With PBE, we obtain for the (010) surface of GaTaO4 [Pmc2_1] (15.0 Å film) an avg. NN distance rNN of 1.954 Å, a slab thickness between the outermost nuclei of 14.25 Å and a smallest interatomic separation of 1.934 Å.
Calculations on a thin (110)-oriented layer of Co2Pd (about 7 Å thick ({100} on the underlying cubic axes), with Ir for the outermost Pd) with PBEsol yield an avg. NN distance rNN of 2.418 Å, a vertical distance between the top and bottom atoms of 5.527 Å and a substituent–host nearest-neighbor distance in the film of 2.575 Å.
With r²SCAN, we obtain for the (010) surface of ordered Ta0.5Nb0.5As0.5P0.5 [Pc] (14.3 Å film) an avg. NN distance rNN of 2.521 Å, a slab thickness between the outermost nuclei of 13.66 Å and a smallest interatomic separation of 2.373 Å.
Calculations on the (100) surface of ScNbSi2 [Pmn2_1] (3.7 Å film) with PBEsol yield an avg. NN distance rNN of 2.512 Å, a slab thickness between the outermost nuclei of 2.216 Å and a smallest interatomic separation of 2.401 Å.
With PBEsol, we obtain for the (001) surface of B32 NaTl (5.6 Å film) an avg. NN distance rNN of 3.235 Å, a slab thickness between the outermost nuclei of 4.237 Å and a smallest interatomic separation of 3.163 Å.
With PBE, we obtain for the (10-10) surface of wurtzite GaAs [P6_3mc] (7.0 Å film) an avg. NN distance rNN of 2.438 Å, a slab thickness between the outermost nuclei of 5.235 Å and a smallest interatomic separation of 2.399 Å.
Calculations on the (010) surface of Sc2In2AlN5 [Imm2] (9.1 Å film) with PBEsol yield an avg. NN distance rNN of 2.172 Å, a slab thickness between the outermost nuclei of 6.946 Å and a smallest interatomic separation of 2.059 Å.
With PBE, we obtain for the (11-20) surface of YAlO3 [R-3c] (10.6 Å film) an avg. NN distance rNN of 1.950 Å, a slab thickness between the outermost nuclei of 9.867 Å and a smallest interatomic separation of 1.829 Å.
With PBE, we obtain for the (110) surface of rock-salt MgSe [Fm-3m] (9.7 Å film) an avg. NN distance rNN of 2.656 Å, a slab thickness between the outermost nuclei of 7.917 Å and a smallest interatomic separation of 2.583 Å.
Calculations on the (110) surface of chalcopyrite CuGaSe2 (10.0 Å film) with PBE yield an avg. NN distance rNN of 2.405 Å, a slab thickness between the outermost nuclei of 8.794 Å and a smallest interatomic separation of 2.343 Å.
Calculations on the (11-20) surface of SrCaF4 [R-3m] (4.0 Å film) with PBEsol yield an avg. NN distance rNN of 2.264 Å, a slab thickness between the outermost nuclei of 2.175 Å and a smallest interatomic separation of 2.221 Å.
Calculations on the (100) surface of Cd3STe2 [I-4m2] (6.8 Å film) with PBE yield an avg. NN distance rNN of 2.684 Å, a slab thickness between the outermost nuclei of 5.123 Å and a smallest interatomic separation of 2.533 Å.
Calculations on the (110) surface of cubic double perovskite Ba2YNbO6 (8.9 Å film) with PBEsol yield an avg. NN distance rNN of 2.141 Å, a slab thickness between the outermost nuclei of 8.452 Å and a smallest interatomic separation of 1.838 Å.
With PBE, we obtain for the (0001) surface of β-Si3N4 (5.9 Å film) an avg. NN distance rNN of 1.669 Å, a slab thickness between the outermost nuclei of 4.849 Å and a smallest interatomic separation of 1.616 Å.
Calculations on the (010) surface of HfSiO4 [Cmmm] (6.5 Å film) with PBEsol yield an avg. NN distance rNN of 1.827 Å, a slab thickness between the outermost nuclei of 5.865 Å and a smallest interatomic separation of 1.727 Å.
Calculations on a nanosheet of ordered In0.25Ga0.75Se [Cm] (2 layers) with PBE+D3(BJ) yield an avg. NN distance rNN of 2.492 Å, a vertical distance between the top and bottom atoms of 13.16 Å and an average spacing between adjacent layers of 8.074 Å.